Calculated properties

* silicon hopping via Si(III)–O–Si(IV) at the boundary between Si(110) and SiO$_2$ (structure D, crossing 28 with a 158° Si–O–Si angle): HSE06 energy change in the hop 0.110 eV
* B hopping along Si⁰-Si²⁺-O at a Si(001)/SiO2 interface, model A (entry 28: Si-Si 2.35 Å, Si-O-Si 141°): HSE06 (CP2K, on relaxed structures) energy change in the hop 0.120 eV
* Si jump Si³⁺ → Ge → Si⁴⁺ with germanium in place of the bridging oxygen in Si(001)/SiO$_2$ interface model A (across no. 2, Si-O-Si bond angle of 124°): HSE06 (VASP, on a learned potential's structure, mesh: 2) energy change in the hop 1.44 eV
* C jump from O to NH (replacing O) across Hf (replacing Si⁴⁺) in Si(110)/SiO$_2$ interface model A (site 10, Si-O-Si bond angles of 131° and 138°): HSE06 energy change in the hop -1.97 eV
* interfacial Li hop in Si(001)/SiO$_2$ (model B, O-Si⁴⁺-O route around site 22, ∠Si-O-Si 150°/152°, q = +1): r²SCAN (CP2K, relaxed, arrangements: 3) energy change in the hop -0.540 eV
* Ge hopping along Si⁰-Si²⁺-O at a Si(110)/SiO2 interface, model A (entry 12: Si-Si 2.35 Å, Si-O-Si 137°): HSE06 energy change in the hop -0.03 eV
* F diffusion hop via Si⁰–Si³⁺–O at the SiO$_2$/Si(111) interface (q = -1, model A, entry 45, d(Si–Si) = 2.36 Å, ∠Si–O–Si = 141°): HSE06 (VASP, on relaxed structures, arrangements: 3, force limit: 0.01) energy change in the hop -1.50 eV
* O hop in a-SiO$_2$ with one O vacancy (path O–V–CH$_2$, V on the Si⁴⁺ site, CH$_2$ on the O site, around site 63, θ(Si–O–Si) = 127°, 147°): HSE06 energy change in the hop -3.64 eV, migration barrier 0.18 eV
* Si(2+)→S→Si(4+) diffusion step of Pb (rough Si(001)/SiO$_2$ interface, S in place of O, across site 26, θ(Si-O-Si) = 159°): HSE06 (CP2K, on relaxed structures, arrangements: 3) energy change in the hop 0.140 eV
* silicon migration by the B–Si³⁺–O pathway (entry 25, boron in place of Si⁰, Si–Si = 2.34 Å, Si–O–Si = 140°) in model A of the interface between (001) silicon and SiO$_2$: HSE06 (CP2K, on a learned potential's structure) energy change in the hop -0.810 eV, migration barrier 0.89 eV
* Si(001)/SiO$_2$ interface model A with C migrating along NH-Si(IV)-O around site 28 (NH substituted for one O, Si-O-Si angles 148° and 148°): HSE06 (CP2K, on relaxed structures, arrangements: 3, auxiliary basis: admm-tz2p, force limit: 0.02) energy change in the hop 0.930 eV
* Se atom diffusing along Si⁰–Si²⁺–O at the interface of SiO$_2$ with (001)-oriented Si (model A, entry no. 30, Si–Si length 2.39 Å, Si–O–Si angle 141°): r²SCAN (VASP, relaxed, mesh: 1, repeats: 2x2x1, spin orbit: False) energy change in the hop 0.850 eV
* Si(001)/SiO$_2$ interfacial Sb hop (path Si⁰-Si³⁺-O, model B, entry #5, r(Si-Si) = 2.34 Å, θ(Si-O-Si) = 137°, strain +0.4%): HSE06 (VASP, on a learned potential's structure, mesh: 2) energy change in the hop 1.14 eV
* Ga atom diffusing along Si⁰–Si²⁺–O at the interface of SiO$_2$ with (001)-oriented Si (model A, entry no. 47, Si–Si length 2.36 Å, Si–O–Si angle 147°): HSE06 (VASP, on relaxed structures, arrangements: 3) energy change in the hop 1.40 eV
* Si⁰–Si²⁺–O migration pathway for phosphorus at the interface of (001)-oriented silicon with SiO$_2$ (model B, entry 29: Si–Si = 2.36 Å, Si–O–Si = 143°): HSE06 energy change in the hop -0.06 eV
* S jump between two O neighbors of Si⁴⁺ around site 128 in oxygen-deficient amorphous SiO$_2$ (one O vacancy, Si-O-Si = 166° and 131°): r²SCAN (VASP, relaxed, arrangements: 3, force limit: 0.01) energy change in the hop -0.240 eV
* O migration along Si³⁺–AlH–Ge (AlH substituting for O and Ge for Si³⁺) in model D of the Si(110)/SiO$_2$ interface (crossing 22, Si–O–Si angle 145°): HSE06 energy change in the hop 1.49 eV
* interfacial H hop in Si(001)/SiO$_2$ (model B, O-Si⁴⁺-O route around site 12, ∠Si-O-Si 138°/133°): HSE06 energy change in the hop -0.280 eV
* C hopping along O-Si⁴⁺-O at a Si(110)/SiO2 interface, model A (around 8: Si-O-Si 129° and 153°) at +4.0% strain: HSE06 (CP2K, on relaxed structures, basis: TZVP, cutoff ry: 800, mesh: 1) energy change in the hop -0.420 eV
* Ge hopping along Si⁴⁺-S(for O)-Si⁴⁺ in amorphous SiO2, model B (across 9: Si-O-Si 129°) at -3.9% strain: HSE06 (VASP, on a learned potential's structure, spin orbit: False) energy change in the hop -0.470 eV